Simulation summary

| compound | symmetry | system | functional | remark | result |
|---|---|---|---|---|---|
| ordered Hf0.5Ti0.5NbO4 | C2, monoclinic | - | vdW-DF-C09 | doubtful | electron spin polarization in an energy window around EF 44.66 % |
| Cs2KVCl6 | Fm-3m | Mn substituting for V, 1 in 4 | r2SCAN meta-GGA | - | electron spin polarization in an energy window around EF 100 %; net magnetic moment of the simulation cell (spin only) 9.999 Bohr magnetons; largest local magnetic moment (spin contribution) 4.226 Bohr magnetons |
| CrCo7Rh | Imm2, orthorhombic | - | r2SCAN meta-GGA | doubtful: the cells may be in different spin or electronic states, so their differences needn't come from the stated change | electron spin polarization in an energy window around EF -71.80 %; largest local magnetic moment (spin contribution) 3.127 Bohr magnetons; mixing enthalpy with respect to I4/mmm CrRh8 and I4/mmm CrCo8 -37.30 meV atom⁻¹ |
| Mn2IrN | P-6m2, hexagonal | substitutional zinc on the manganese site, substitution level 1/18 | r2SCAN meta-GGA | doubtful | electron spin polarization in an energy window around EF 9.41 %; largest local magnetic moment (spin contribution) 3.485 Bohr magnetons |
| Sr3Rh4Zn2 | - | (001) film, roughly 8 angstroms thick, using the ordered phase's crystallographic axes, outermost rhodium atoms replaced by iridium | MS0 | - | electron spin polarization in an energy window around EF -17.66 %; largest local magnetic moment (spin contribution) 0.348 Bohr magnetons |
| Ca2Cu3 | - | (10-10) film, about 11 Å thick, with europium in place of the outermost calcium | r2SCAN meta-GGA | - | electron spin polarization in an energy window around EF -7.76 %; largest local magnetic moment (spin contribution) 7.004 Bohr magnetons |
| FeNi5 | Cmmm | (010) surface, 10.4 Å film | DFT-LDA | doubtful | electron spin polarization in an energy window around EF -66.79 % |
| ErAuPb | F-43m, cubic | substitutional aluminum on the lead site, substitution level 1/8 | DFT (PBEsol) | - | electron spin polarization in an energy window around EF -77.54 %; net magnetic moment of the simulation cell (spin only) 21.32 Bohr magnetons; largest local magnetic moment (spin contribution) 2.565 Bohr magnetons |
| Heusler FeCo2Ge | Fm-3m, cubic | substitutional gold on the germanium site, substitution level 1/8 | r2SCAN meta-GGA | doubtful | electron spin polarization in an energy window around EF 14.86 % |
| PtNiCu2 | I-4m2, tetragonal | substitutional cobalt on the copper site (site 1 of 2), doped with 25% cobalt | DFT (PBEsol) | - | electron spin polarization in an energy window around EF -40.51 %; net magnetic moment of the simulation cell (spin only) 3.023 Bohr magnetons; largest local magnetic moment (spin contribution) 1.737 Bohr magnetons |
| (100)-oriented YbFe4Ge2 surface | P4_2/mnm, tetragonal | t_film = 7.1 Å | DFT (PBEsol) | - | electron spin polarization in an energy window around EF -35.08 %; largest local magnetic moment (spin contribution) 2.008 Bohr magnetons |
| B2 iron monosilicide | - | substitutional silver on the iron site, doped with 12.5% silver | r2SCAN+rVV10 | - | electron spin polarization in an energy window around EF 63.21 %; net magnetic moment of the simulation cell (spin only) 3.298 Bohr magnetons; largest local magnetic moment (spin contribution) 0.805 Bohr magnetons |
| WSnS4 | - | Cr substituting for Sn in a sheet, 1 in 6 | BLYP | - | electron spin polarization in an energy window around EF 0.06 %; net magnetic moment of the simulation cell (spin only) 1.169 Bohr magnetons; largest local magnetic moment (spin contribution) 1.723 Bohr magnetons |
| (10-10)-oriented Y2Co3Ge surface | P6_3/mmc, hexagonal | t_film = 4.5 Å | DFT (PBEsol) | doubtful | electron spin polarization in an energy window around EF -54.13 % |
| Fe3Pt2Ni | P4/mmm | (110) surface, 3.7 Å film | HISS | doubtful | electron spin polarization in an energy window around EF -10.24 % |
| (100)-oriented VGa3 surface | I4/mmm, tetragonal | t_film = 3.7 Å | WC | doubtful | electron spin polarization in an energy window around EF 3.50 % |
| RhNiCu4 | P4/mmm | (110) surface, 5.4 Å film | DFT-LDA | - | electron spin polarization in an energy window around EF -12.79 %; largest local magnetic moment (spin contribution) 0.157 Bohr magnetons |
| MgSc3S | Pm-3m, cubic | substitutional manganese on the magnesium site, substitution level 1/8 | SOGGA | - | electron spin polarization in an energy window around EF -3.78 %; net magnetic moment of the simulation cell (spin only) 3.296 Bohr magnetons; largest local magnetic moment (spin contribution) 3.798 Bohr magnetons |
| Ru2CoAl3 | I4/mmm, tetragonal | substitutional iron on the cobalt site, doped with 25% iron | WC | - | electron spin polarization in an energy window around EF -17.63 %; net magnetic moment of the simulation cell (spin only) 2.758 Bohr magnetons; largest local magnetic moment (spin contribution) 2.262 Bohr magnetons |
| LaNiO3 | R-3c | Ru substituting for Ni, 12.5% Ru | r2SCAN meta-GGA | - | electron spin polarization in an energy window around EF 48.99 %; net magnetic moment of the simulation cell (spin only) 12 Bohr magnetons; largest local magnetic moment (spin contribution) 1.771 Bohr magnetons |
| YHfCo4 | F-43m | La substituting for Y, 1 in 4 | DFT (PBEsol) | - | electron spin polarization in an energy window around EF -38.95 % |
| MgCu2-type YbNi2 | - | neutral vacancy on the ytterbium sublattice, calculated in a cell of 24 atoms | r2SCAN meta-GGA | 4f moments left out | electron spin polarization in an energy window around EF -22.46 %; net magnetic moment of the simulation cell (spin only) 2.847 Bohr magnetons; largest local magnetic moment (spin contribution) 0.271 Bohr magnetons |
| MnFePd2Ni4 | P4/mmm, tetragonal | substitutional copper on the palladium site (next to 4 Fe and 8 Ni), 25% Cu-doped, under +0.5% (001) epitaxial strain | DFT (PBEsol) | doubtful: the average over energy may be far from the value at the Fermi level itself, and can even change the other way | electron spin polarization in an energy window around EF -25.11 % |
| (001)-oriented Co2Ni surface | I4_1/amd, tetragonal | t_film = 15.5 Å | DFT (PBEsol) | doubtful | electron spin polarization in an energy window around EF -78.77 % |